First-principles data

Within r2SCAN meta-GGA, Na₂AuSb in Cmcm, no. 63 (temperature: 600, carriers: electrons, doping: 19) is found to have a ratio of the maximum n-type power factor along the best axis to the worst-axis power factor at the same carrier concentration (AMSET, 600 K) of 8.2, a maximum n-type thermoelectric figure of merit at 600 K for an assumed κ_L of 0.65, an electron deformation potential of 2.0 eV and a high-frequency dielectric constant used as input to AMSET of 13.9.